PBEsol gives Hg2Mg2SSe3 (Fmm2) an average distance from Se to its 4 nearest neighbors of 2.612 Å.

r²SCAN predicts that Li8O16SSe3 (P1) has an average distance from Se to its 4 nearest neighbors of 1.643 Å.

PBE gives Cu3S2Se2Ta (Cmm2) an average distance from Se to its 4 nearest neighbors of 2.489 Å.

PBEsol gives Cd3SSeTe2Zn (Cm) an average distance from Se to its 4 nearest neighbors of 2.613 Å and an average distance from S to its 4 nearest neighbors of 2.517 Å.

PBE predicts that Cd2SSe3Zn2 (Fmm2) has an average distance from Se to its 4 nearest neighbors of 2.582 Å.

PBE predicts that GaIn3S3Se3 (P1) has an average distance from Se to its 4 nearest neighbors of 2.747 Å.